We ran PET-MAD-S 1.6 (machine-learned potential) on W2Al3 (P4/m) and found that its bulk modulus B is 161 GPa. When ordered HgSe0.2Te0.8 (I-4) is calculated with Stillinger-Weber (force field), the bulk modulus B is 44 GPa. When Al3Ru4W (I4/mmm) is calculated with MACE-MPA-0 (machine-learned potential), the bulk modulus B is 266 GPa. When Al2AsSb (I-42d) is calculated with PET-MAD-S 1.6 (machine-learned potential), the bulk modulus B is 58 GPa. When famatinite-type In0.75Ga0.25As is calculated with r2SCAN, the bulk modulus B is 61 GPa. When NbNi2Ti3 (Fmm2) is calculated with PET-OMat-S (machine-learned potential), the bulk modulus B is 142 GPa. We ran SevenNet-l3i5 (machine-learned potential) on ordered Zr2Fe2Al0.5Ga0.5 (C2/m) and found that its bulk modulus B is 130 GPa. When InSc2Se (R3m) is calculated with MACE-MPA-0 (machine-learned potential), the bulk modulus B is 60 GPa. When CaGeIr2Ti (I-4m2) is calculated with PET-OMat-S (machine-learned potential), the bulk modulus B is 126 GPa. When Al2WMo (P4mm) is calculated with PET-MAD-S 1.6 (machine-learned potential), the bulk modulus B is 169 GPa. We ran PET-OMat-S (machine-learned potential) on Hf2Cu3Ga (R-3m) and found that its bulk modulus B is 129 GPa. Experiment gives LiH (Fm-3m) a bulk modulus of 33.1 GPa (0 K, adiabatic, 7Li isotope). We ran PBEsol on LiH (Fm-3m) and found that its bulk modulus B is 38 GPa. We ran PBEsol on GaLi5O4 (P2/m) and found that its bulk modulus B is 108 GPa. When La2S2Se (Immm) is calculated with PBEsol, the bulk modulus B is 51 GPa. We ran rVV10 on ordered Hf0.2Zr0.8S0.6Se1.4 (P3m1) and found that its bulk modulus B is 37 GPa. When Be2GePbP4 (I-4) is calculated with MACE-MPA-0 (machine-learned potential), the bulk modulus B is 72 GPa. We ran PBEsol on La3Tl3S3TeSe2 (Cm) and found that its bulk modulus B is 38 GPa. We ran PET-OMat-S (machine-learned potential) on La2Ag6AlGa3 (P-6m2) and found that its bulk modulus B is 71 GPa. We ran PET-OMat-S (machine-learned potential) on AgNi5 (Cmmm) and found that its bulk modulus B is 175 GPa. We ran PET-MAD-S 1.6 (machine-learned potential) on ordered In0.8Ga0.2Sb (R3m) and found that its bulk modulus B is 44 GPa. We ran SevenNet-l3i5 (machine-learned potential) on AsB2K6Sb3 (P1) and found that its bulk modulus B is 13 GPa. We ran MACE-MPA-0 (machine-learned potential) on ordered Mg0.2Hg0.6Zn0.2S (R3m) and found that its bulk modulus B is 52 GPa. We ran HSE06 on NbPt3 (P63/mmc) and found that its bulk modulus B is 280 GPa. When Y3IrNi2 (P4/mmm) is calculated with PBEsol, the bulk modulus B is 106 GPa.